DFT results

| formula | space group | case | theory | result |
|---|---|---|---|---|
| GaNb2C | No. 166 | - | r2SCAN | carbon 2p occupation number per atom 3.1; C 2p-band center vs. E_F (occupied states) -4.89 eV |
| Ga4Pd3IrLa2 | No. 115 | 193Ir Mössbauer resonance | r2SCAN | δ(Ir) relative to metallic Ir 0.22 mm/s |
| SnGaAg | No. 8 | - | r2SCAN | product of resistivity and electron mean free path along the least favourable axis 13.7 ×10⁻¹⁶ Ω m² |
| BaLaON | Pmc21 | - | r2SCAN | electron m* (∥ a) 0.47 mₑ; conduction-band effective mass along b 0.51 mₑ; electron mass parallel to the c-axis 0.53 mₑ |